According to r2SCAN+rVV10, Nd3SbTe3 (space group P2_13) has a rigidity modulus of 35 GPa and a modulus of elasticity of 88 GPa. At the r2SCAN+rVV10 level, Sc4Zr9S24 (010) (space group Cm) shows a surface energy of 0.9 J/m^2.